r2SCAN with HSE06 band edges run on monoclinic Al7BN8 (space group Cm, monoclinic), vanadium atom occupying an Al lattice site, ordered alloy, 4b site with 4 N nearest neighbors at an average distance of 1.90 Å, under the growth conditions most favorable for the defect, Δμ_V = -1.68 eV and Δμ_Al = -2.23 eV relative to the elemental phases (remark: the host itself is unstable; the chemical potentials are unsure; an unsure finite-size correction; not checked against measurements) finished: defect formation energy at the valence band maximum (q = -3) = 15.70 eV, defect formation energy at the valence band maximum (q = -4) = 21.07 eV
r2SCAN+rVV10 with HSE06 band edges run on alpha-GeTe (space group R3m, rhombohedral), B atom occupying a Te lattice site, under the most favourable growth conditions for the dopant, Δμ_B = -0.02 eV and Δμ_Te = -0.08 eV relative to the elemental phases (remark: not checked against measurements) finished: defect formation energy at the valence band maximum (q = -3) = 3.32 eV, formation energy with the Fermi level at midgap = 2.24 eV
r2SCAN with HSE06 band edges run on B3 AlP, Zr atom occupying an Al lattice site, under the most favourable growth conditions for the dopant, Δμ_Zr = -1.75 eV and Δμ_Al = -0.12 eV relative to the elemental phases (remark: not checked against measurements) finished: defect formation energy at the valence band maximum (q = +1) = 0.95 eV, defect formation energy at the valence band maximum (q = -1) = 5.46 eV, formation energy with the Fermi level at midgap = 2.10 eV
hybrid DFT (HSE06) run on 4H-SiC (space group P6_3mc, hexagonal), Li atom occupying a C lattice site, Wyckoff site 2a, coordination number 4 with Si ligands, mean distance 1.89 Å, each chemical potential equal to the energy per atom of the pure element (remark: not checked against measurements) finished: defect formation energy at the valence band maximum (q = -1) = 8.68 eV
r2SCAN with HSE06 band edges run on rutile SnO2 (space group P4_2/mnm, tetragonal), As at an interstitial site, optimal growth conditions for doping, As at 0 eV on a chemical-potential scale where the pure element is 0 (remark: a lower state may be missing; an unsure finite-size correction; the guest may have taken a host atom's site; not checked against measurements) finished: defect formation energy at the valence band maximum (q = +3) = -2.79 eV, formation energy with the Fermi level at midgap = 1.48 eV
r2SCAN with HSE06 band edges run on HfO2 (space group P42/nmc), interstitial W, in the growth that favours it most, with chemical potentials relative to the elements of 0 eV for W (remark: a lower state may be missing; not checked against measurements) finished: defect formation energy at the valence band maximum (q = +4) = -8.20 eV, defect formation energy at the valence band maximum (q = +3) = -4.99 eV, defect formation energy at the valence band maximum (q = +2) = -1.86 eV
r2SCAN with HSE06 band edges run on α-quartz SiO2 (space group P3221), interstitial Ag, in the growth that favours it most, with chemical potentials relative to the elements of 0 eV for Ag (remark: a lower state may be missing; not checked against measurements) finished: defect formation energy at the valence band maximum (q = +1) = -1.26 eV, defect formation energy at the valence band maximum (q = 0) = 4.79 eV, defect formation energy at the valence band maximum (q = -1) = 10.76 eV, formation energy with the Fermi level at midgap = 2.64 eV
r2SCAN with HSE06 band edges run on ZB GaAs, Ag atom occupying a Ga lattice site, under the most favourable growth conditions for the dopant, Δμ_Ag = 0 eV and Δμ_Ga = -0.9 eV relative to the elemental phases (remark: not checked against measurements) finished: defect formation energy at the valence band maximum (q = 0) = 1.81 eV, defect formation energy at the valence band maximum (q = -1) = 2.17 eV, defect formation energy at the valence band maximum (q = -2) = 2.80 eV, formation energy with the Fermi level at midgap = 1.44 eV
r2SCAN with HSE06 band edges run on ζ-Nb2O5, Ga atom occupying a Nb lattice site, under the most favourable growth conditions for the dopant, Δμ_Ga = -3.64 eV and Δμ_Nb = -7.36 eV relative to the elemental phases (remark: not checked against measurements) finished: defect formation energy at the valence band maximum (q = 0) = 3.92 eV, defect formation energy at the valence band maximum (q = -2) = 6.12 eV, formation energy with the Fermi level at midgap = 2.06 eV
hybrid DFT (HSE06) run on zinc blende BP, Cl at an interstitial site, each chemical potential set to the energy per atom of the pure element (remark: a lower state may be missing; not converged with the cell's size; not checked against measurements) finished: defect formation energy at the valence band maximum (q = -1) = 9.91 eV
r2SCAN with HSE06 band edges run on α-AlF3, Zr atom occupying an Al lattice site, under the most favourable growth conditions for the dopant, Δμ_Zr = -0.5 eV and Δμ_Al = -0.67 eV relative to the elemental phases (remark: not checked against measurements) finished: defect formation energy at the valence band maximum (q = +1) = -5.66 eV, defect formation energy at the valence band maximum (q = 0) = 1.91 eV, defect formation energy at the valence band maximum (q = -1) = 11.26 eV, defect formation energy at the valence band maximum (q = -2) = 21.89 eV, formation energy with the Fermi level at midgap = -0.40 eV
r2SCAN with HSE06 band edges run on diamond cubic Si, substitutional Pt impurity, under the most favourable growth conditions for the dopant, Δμ_Pt = -1.38 eV and Δμ_Si = 0 eV relative to the elemental phases (remark: not checked against measurements) finished: defect formation energy at the valence band maximum (q = +2) = 1.27 eV, defect formation energy at the valence band maximum (q = +1) = 1.30 eV, defect formation energy at the valence band maximum (q = -1) = 2.73 eV, defect formation energy at the valence band maximum (q = -2) = 4.15 eV
hybrid DFT (HSE06) run on trigonal YOF, S atom occupying an O lattice site, each chemical potential set to the energy per atom of the pure element (remark: an unsure finite-size correction; not checked against measurements) finished: defect formation energy at the valence band maximum (q = +6) = -5.34 eV
hybrid DFT (HSE06) run on monoclinic YAl3N4 (space group Cm, monoclinic), Ru atom occupying an Al lattice site, ordered alloy, Wyckoff position 2a, coordinated by 4 N at an average distance of 1.95 Å, chemical potentials referenced to the elemental phases (remark: a hybrid suits this metal reservoir poorly; not checked against measurements) finished: defect formation energy at the valence band maximum (q = -1) = 7.48 eV, defect formation energy at the valence band maximum (q = -2) = 10.88 eV
r2SCAN with HSE06 band edges run on orthorhombic HfZrO4 (space group Cmmm, orthorhombic), Na atom occupying a Hf lattice site, under the most favourable growth conditions for the dopant, Δμ_Na = -2.29 eV and Δμ_Hf = -9.21 eV relative to the elemental phases (remark: the host itself is unstable; the chemical potentials are unsure; not checked against measurements) finished: defect formation energy at the valence band maximum (q = -1) = 6.81 eV, defect formation energy at the valence band maximum (q = -3) = 8.27 eV, formation energy with the Fermi level at midgap = 0.32 eV
r2SCAN with HSE06 band edges run on α-Ge, substitutional K impurity, under the most favourable growth conditions for the dopant, Δμ_K = -0.58 eV and Δμ_Ge = 0 eV relative to the elemental phases (remark: an unsure finite-size correction; not converged with the cell's size; not checked against measurements) finished: defect formation energy at the valence band maximum (q = -1) = 4.46 eV, defect formation energy at the valence band maximum (q = -2) = 5.00 eV, defect formation energy at the valence band maximum (q = -3) = 5.75 eV, formation energy with the Fermi level at midgap = 4.08 eV
r2SCAN with HSE06 band edges run on YAG (Y3Al5O12) (space group Ia-3d), interstitial P, in the growth that favours it most, with chemical potentials relative to the elements of 0 eV for P (remark: a lower state may be missing; an unsure finite-size correction; not checked against measurements) finished: defect formation energy at the valence band maximum (q = +5) = -9.23 eV, defect formation energy at the valence band maximum (q = +4) = -6.31 eV, defect formation energy at the valence band maximum (q = +3) = -5.00 eV, formation energy with the Fermi level at midgap = 4.38 eV
r2SCAN+rVV10 with HSE06 band edges run on As2Se3 (space group C2/m), interstitial H, in the growth that favours it most, with chemical potentials relative to the elements of -0.71 eV for H (remark: a lower state may be missing; not checked against measurements) finished: defect formation energy at the valence band maximum (q = +1) = 0.73 eV, defect formation energy at the valence band maximum (q = -1) = 2.03 eV, formation energy with the Fermi level at midgap = 1.26 eV
hybrid DFT (HSE06) run on wurtzite GaN (space group P63mc), interstitial C, with the pure elements as reservoirs (remark: a lower state may be missing; not checked against measurements) finished: defect formation energy at the valence band maximum (q = -1) = 8.96 eV
r2SCAN with HSE06 band edges run on B-Ta2O5, P atom occupying an O lattice site, at the 8f Wyckoff position with 2 Ta nearest neighbors averaging 1.92 Å, under the most favorable growth conditions for the defect, Δμ_P = -0.21 eV and Δμ_O = -3.59 eV with respect to the pure elements (remark: not checked against measurements) finished: defect formation energy at the valence band maximum (q = +5) = -13.23 eV, defect formation energy at the valence band maximum (q = +4) = -9.65 eV, defect formation energy at the valence band maximum (q = +2) = -3.19 eV, defect formation energy at the valence band maximum (q = 0) = 4.31 eV
r2SCAN with HSE06 band edges run on hexagonal GeO2, Ta at an interstitial site, optimal growth conditions for doping, Ta at -4.21 eV on a chemical-potential scale where the pure element is 0 (remark: a lower state may be missing; the guest may have taken a host atom's site; not checked against measurements) finished: defect formation energy at the valence band maximum (q = +1) = -0.09 eV
r2SCAN with HSE06 band edges + a polaron self-interaction correction run on ZrO2 (space group Pca21), Gd on Zr's site, in the growth that favours it most, with chemical potentials relative to the elements of -7.95 eV for Gd and -8.99 eV for Zr (remark: the guest's 4f shell is frozen; not checked against measurements) finished: defect formation energy at the valence band maximum (q = 0) = 1.96 eV
r2SCAN with HSE06 band edges run on InAl7N8 (space group Cm), Y on In's site, an ordered alloy, with chemical potentials relative to the elements of -3.73 eV for Y and 0 eV for In (remark: not checked against measurements) finished: defect formation energy at the valence band maximum (q = 0) = 1.71 eV, formation energy with the Fermi level at midgap = 1.71 eV
r2SCAN+rVV10 with HSE06 band edges run on wurtzite CdS, La atom occupying a Cd lattice site, under the most favourable growth conditions for the dopant, Δμ_La = -3.97 eV and Δμ_Cd = 0 eV relative to the elemental phases (remark: not checked against measurements) finished: defect formation energy at the valence band maximum (q = +1) = -0.51 eV, formation energy with the Fermi level at midgap = 0.60 eV
hybrid DFT (HSE06) run on cubic Y2O3, B atom occupying an O lattice site, each chemical potential set to the energy per atom of the pure element (remark: not checked against measurements) finished: defect formation energy at the valence band maximum (q = -1) = 13.56 eV, defect formation energy at the valence band maximum (q = -3) = 24.30 eV
r2SCAN with HSE06 band edges run on monoclinic GaAl7N8 (space group Cm, monoclinic), Mg at an interstitial site, chemically ordered alloy, growth conditions giving the lowest formation energy, Δμ(Mg) = -0.67 eV with respect to elemental Mg (remark: a lower state may be missing; not checked against measurements) finished: defect formation energy at the valence band maximum (q = +2) = -0.38 eV, defect formation energy at the valence band maximum (q = 0) = 8.28 eV, formation energy with the Fermi level at midgap = 4.85 eV
r2SCAN+rVV10 with HSE06 band edges run on zinc blende ZnTe, Sn atom occupying a Zn lattice site, under the most favourable growth conditions for the dopant, Δμ_Sn = 0 eV and Δμ_Zn = -0.51 eV relative to the elemental phases (remark: not checked against measurements) finished: defect formation energy at the valence band maximum (q = +2) = -0.17 eV, defect formation energy at the valence band maximum (q = +1) = 0.47 eV, defect formation energy at the valence band maximum (q = 0) = 1.51 eV, defect formation energy at the valence band maximum (q = -1) = 3.92 eV, defect formation energy at the valence band maximum (q = -2) = 6.14 eV, formation energy with the Fermi level at midgap = 1.51 eV
r2SCAN with HSE06 band edges run on monoclinic ScAl7N8 (space group Cm, monoclinic), Ge atom occupying a Sc lattice site, alloy with ordered site occupancies, growth conditions best suited to forming the defect, μ_Ge − μ_Ge(elemental) = 0 eV, μ_Sc − μ_Sc(elemental) = -3.33 eV (remark: the host itself is unstable; the chemical potentials are unsure; not checked against measurements) finished: defect formation energy at the valence band maximum (q = +1) = -3.65 eV, defect formation energy at the valence band maximum (q = -1) = 6.28 eV, formation energy with the Fermi level at midgap = -0.98 eV
r2SCAN+rVV10 with HSE06 band edges run on tungstenite (WS2) (space group P6_3/mmc, hexagonal), Ca atom occupying a W lattice site, under the most favourable growth conditions for the dopant, Δμ_Ca = -4.95 eV and Δμ_W = -2.74 eV relative to the elemental phases (remark: an unsure finite-size correction; not checked against measurements) finished: defect formation energy at the valence band maximum (q = -3) = 7.61 eV
r2SCAN with HSE06 band edges run on cubic BN (space group F-43m, cubic), C atom occupying a N lattice site, under the most favourable growth conditions for the dopant, Δμ_C = 0 eV and Δμ_N = -2.47 eV relative to the elemental phases (remark: not checked against measurements) finished: defect formation energy at the valence band maximum (q = -1) = 3.64 eV, formation energy with the Fermi level at midgap = 0.74 eV
r2SCAN+rVV10 with HSE06 band edges run on zinc blende InP, Li atom occupying an In lattice site, under the most favourable growth conditions for the dopant, Δμ_Li = -1.12 eV and Δμ_In = -0.57 eV relative to the elemental phases (remark: not checked against measurements) finished: defect formation energy at the valence band maximum (q = -2) = 3.18 eV, formation energy with the Fermi level at midgap = 1.77 eV
r2SCAN with HSE06 band edges run on 3C-GaP, Sb atom occupying a Ga lattice site, under the most favourable growth conditions for the dopant, Δμ_Sb = 0 eV and Δμ_Ga = -1.05 eV relative to the elemental phases (remark: not checked against measurements) finished: defect formation energy at the valence band maximum (q = +2) = 0.05 eV, defect formation energy at the valence band maximum (q = +1) = 0.97 eV, defect formation energy at the valence band maximum (q = 0) = 2.33 eV, defect formation energy at the valence band maximum (q = -1) = 4.47 eV, defect formation energy at the valence band maximum (q = -2) = 6.90 eV, formation energy with the Fermi level at midgap = 2.10 eV